Simulation summary

| Crystal | Space group | Case | Method | Remark | Result | observed |
|---|---|---|---|---|---|---|
| Na2MgGeS4 | I-42m | - | HSE06 | - | calculated energy gap 3.79 eV | - |
| Cs2LiCrH6 | P-3m1 | - | mTASK | - | electron effective mass m* 1.59 m0 | - |
| ordered GeSe0.5Te0.5 | Cm | - | EV93 | doubtful | hole effective mass (harmonic mean over directions) 0.212 m0 | - |
| LaPt5 | R3m | - | PBEsol | - | formation energy from the elements -0.56 eV per atom | - |
| Cs2KInH4 | Cm | - | HSE06 | - | calculated energy gap 1.72 eV | - |
| niobium disulfide | P4_2/mnm | - | HSE06 | - | average DOS within approximately ±0.2 eV of the Fermi level 0.415 states/eV per atom | - |
| Nb5Ge3 | I4/mcm | +1% biaxial strain in the (100) plane | HSE06 | - | calculated energy gap 0.00 eV | unstrained Nb5Ge3 (I4/mcm): band gap 0 eV (a metal, no gap) |
| Ga4AlInN6 | Cmmm | +1.6% [001] uniaxial strain, lateral dimensions fixed | GFN1-xTB (tight binding) | without LO-TO splitting | highest optical phonon frequency at Γ 443 cm^-1 | - |
| Na2FeBr4 | Cmmm | spins 120° spiral | PBEsol | - | mean nearest-neighbour distance 2.699 angstrom | - |
| Ca2IrGaO6 | C2/m | - | HSE06 | - | maximum local spin moment 1.226 μB | - |
| RbCuCoTe2 | I-4m2 | - | MACE-MPA-0 (machine-learned potential) | - | mean atomic volume 27.7 Å³/atom | - |
| TiMnRhGe | F-43m | - | BEEF-vdW | - | polycrystalline shear modulus in the Voigt-Reuss-Hill approximation 100.8 GPa; VRH Young's modulus 258.8 GPa; c11 334.1 GPa; c12 131.7 GPa; c44 100.6 GPa | - |
| RhAu8 | I4/mmm | - | PET-OMat-S (machine-learned potential) | - | polycrystalline shear modulus in the Voigt-Reuss-Hill approximation 17.39 GPa; VRH Young's modulus 50.16 GPa; c11 174.9 GPa; c12 121.2 GPa; c13 139.5 GPa; c33 155.8 GPa | - |
| AlVO3 | C2/m | spins 120° spiral | PBEsol | - | magnetization M 0.00 Bohr magnetons per atom | - |
| ordered Sn0.5Ge0.5Se2 | P-42c | - | r2SCAN | - | calculated smallest direct gap 0.910 eV | - |
| Mn5CoNi | R3m | biaxially strained by -2% in the (0001) plane | r2SCAN | - | mean atomic volume 10.1 Å³/atom | - |